HSE06 predicts that Mg1 Se5 Te2 Zn6 (R3m) has a calculated smallest direct gap of 1.244 eV.

r²SCAN gives Al1 Ga1 In2 P4 (I-4) a calculated smallest direct gap of 1.931 eV.

HSE06 predicts that Al1 Cd1 Ga1 Na2 Se8 Zn3 (P1) (constrained to the Na2CdZn3AlGaS8 lattice) (remark: doubtful: this method may have relaxed the cell to another structure than the given one) has a calculated smallest direct gap of 2.987 eV.

HLE16 gives Ag1 F2 Na1 (P6_3/mmc) a calculated smallest direct gap of 4.740 eV.

SOGGA11 gives vacancy-ordered double perovskite Rb2PtBr6 (Fm-3m) a calculated smallest direct gap of 1.708 eV.

PBE0-1/3+SOC gives Pb4 Sn1 Te5 (C2/m) (remark: doubtful: differences from other cells or methods may come from unequal k-meshes, smearings or other settings) a calculated smallest direct gap of 0.671 eV. As measured, Pb0.8Sn0.2Te (alloy, Fm-3m) has a band gap of 0.21 eV (300 K, p-type, near-surface region, from extrapolation of capacitance curve, electrolyte capacitance-voltage).

HSE06 predicts that Cs1 F6 Rb1 W1 (P3m1) (remark: doubtful) has a calculated smallest direct gap of 1.355 eV.

sX-LDA predicts that As2 Pb1 Te4 (R-3m) has a calculated smallest direct gap of 0.696 eV.